DFT results

orthorhombic Zr2NbCN2 (0 1 0) surface (Imm2, no. 44), 6.8-Å-thick slab by PBEsol → surface energy per unit area 1.58 J/m2
trigonal MgGeN2 (11-20) surface (P3m1, no. 156), 6.4-Å-thick slab by PBE+D3 (remark: doubtful: it includes the strain energy of another functional's geometry) → surface energy per unit area 1.42 J/m2
TaNb3N4 (Imm2), (100) surface, 5.9 Å film by PET-MAD-S 1.6 (machine-learned potential) → surface energy per unit area 2.60 J/m2
orthorhombic Hf3ZrCN (0 1 0) surface (Amm2, no. 38), 7.5-Å-thick slab by PBEsol → surface energy per unit area 2.31 J/m2
rhombohedral KTiSe2 (11-20) surface (R3m, no. 160), 3.7-Å-thick slab by PBE (remark: doubtful: it includes the strain energy of another functional's geometry) → surface energy per unit area 0.09 J/m2
AlB2-type MoB2 (11-20) surface, 13.6-Å-thick slab by r2SCAN+rVV10 (remark: doubtful: it includes the strain energy of another functional's geometry) → surface energy per unit area 2.54 J/m2
hexagonal AuAg3 (0001) surface (P6_3/mmc, no. 194), 7.1-Å-thick slab by LDA (remark: doubtful: it includes the strain energy of another functional's geometry) → surface energy per unit area 1.17 J/m2
trigonal Ta2NbC3 (10-10) surface (P-3m1, no. 164), 10.8-Å-thick slab by PBE (remark: doubtful: it includes the strain energy of another functional's geometry) → surface energy per unit area 3.46 J/m2